Sr2MgBiP [Cmc21, no. 36] was studied in r2SCAN+rVV10 shifted to the HSE06 gap, where its index of refraction along a at a wavelength of 589 nm equals 3.69, its refractive index n$_b$ at 589 nm equals 3.60 and its n (E ∥ c, λ = 589 nm) equals 3.43.

Within r²SCAN, TiAs2O7 [P21/c] is found to have a B/G of 0.84, a longitudinal sound velocity v$_L$ of 4.65 km/s, a v$_t$ of 3.15 km/s, a Debye sound velocity v$_D$ of 3.44 km/s, a Debye temperature θ$_D$ of 427 K and an amorphous limit of the lattice thermal conductivity of 1.1 W/m-K.

La5Pt5Au2 [C2/m] was studied in r²SCAN, where its avg. Im ε$_{inter}$ for λ from 800 to 2500 nm equals 31.

Within r²SCAN, the yttrium ruthenium rhodium silicide Y$_2$Ru$_3$RhSi$_4$ [P$\bar{4}$m2] is found to have a DOS at the Fermi level of 0.38 per eV per atom.

Within r²SCAN, the strontium nickel plutonium nitride SrNiPu$_2$N$_4$ [Cmcm] is found to have a ⟨V$_{Bader}$⟩(Sr) of 17.5 Å^3, a ⟨V$_{Bader}$⟩(Ni) of 10.7 Å^3, a ⟨V$_{Bader}$⟩(Pu) of 16.4 Å^3 and a ⟨V$_{Bader}$⟩(N) of 13.7 Å^3.

Within r2SCAN+rVV10, C$_{12}$H$_{18}$N$_4$O$_6$U [P$\bar{1}$] is found to have a d$_{NN}$(H–C) of 1.08 Å, a d$_{NN}$(C–O) of 1.26 Å, a d$_{NN}$(N–C) of 1.32 Å and a d$_{NN}$(U–O) of 1.79 Å.

CaPtInSn [C2/m] was studied in r²SCAN, where its bulk modulus K equals 77 GPa.

Within r2SCAN+rVV10, CaMg2At6 [C2/m] is found to have a volume of 39.4 Å³/atom.

the zirconium indium antimonide Zr$_6$InSb$_2$ [P$\bar{6}$2m] was studied in r²SCAN, where its unscreened plasma energy of the conduction electrons equals 2.18 eV, its smallest principal Drude plasma energy ħω_p equals 1.52 eV, its lowest bulk plasmon energy equals 16.15 eV, its quasi-static Q$_{LSPR}$ (−ε$_1$/ε$_2$) at 633 nm equals 0.27, its absorptance averaged over the solar spectrum in the opaque limit equals 45 % and its visible transmittance T$_{vis}$ at a film thickness of 10 nm equals 32 %.

LiBiMgO4 [Imma] was studied in r²SCAN, where its 6s-projected electron count per Bi site in the occupied bands equals 1.0, its occupied Bi 6s band centre relative to the VBM equals -8.24 eV, its 6p-projected electron count per Bi site in the occupied bands equals 1.1, its occupied Bi 6p band centre relative to the VBM equals -3.50 eV, its 2p-projected electron count per O site in the occupied bands equals 5.1 and its occupied O 2p band centre relative to the VBM equals -1.53 eV.

Within r²SCAN, the palladium copper antimonide PdCuSb$_2$ [P$\bar{3}$m1] is found to have a CIELAB lightness L* of 90, an a* value of -1, a color parameter b* of 6 and a C* of 6.

CsGd(NH2)4 [Cc] was studied in r²SCAN, where its electron effective mass m$_n$* (density of states) equals 0.48 m0, its effective density of states at the conduction band edge at 300 K equals 8.2e+18 cm⁻³, its splitting between the lowest CB and the next like-spin CB equals 1.16 eV, its hole mass equals 6.4 m0, its hole DOS effective mass equals 7.8 m0 and its N$_v$ at 300 K equals 5.5e+20 cm⁻³.

Sr6AsP3 [P21/c] was studied in r2SCAN+rVV10, where its theoretical change in the smallest direct energy gap per unit volumetric strain equals -1.87 eV and its bulk modulus (K) equals 31.2 GPa.

Within r2SCAN+U, Cs2ThPu3O12 [R-3] is found to have a total magnetic moment per atom of 0.33 μ_B/atom.

ScCuGa [P-6m2] was studied in r²SCAN, where its theoretical band gap equals 0.00 eV.

C$_{14}$H$_{15}$O$_{22}$S$_4$Sc$_3$ [P$\bar{1}$] was studied in r2SCAN+rVV10, where its volume equals 10.5 Å³/atom.